| Crystal | Space group | Case | Method | Remark | Isotropic ⁸⁹Y hyperfine coupling a [MHz] | Axial ⁸⁹Y hyperfine coupling b (A∥ = a + 2b) [MHz] |
|---|---|---|---|---|---|---|
| cubic Y2O3 | Ia-3 | Cl on O's site, charge 0, spin 1/2, about C1 symmetry, nucleus: Y with 5 O at 2.18 to 2.44 Å and 1 Cl at 2.64 Å, with the most spin | PBEsol on HSE06 geometries | hardly checked against measurements for such a metal; the orbital term is left out, and may be large; the isotropic part lacks core polarization | -85.3 | -4.50 |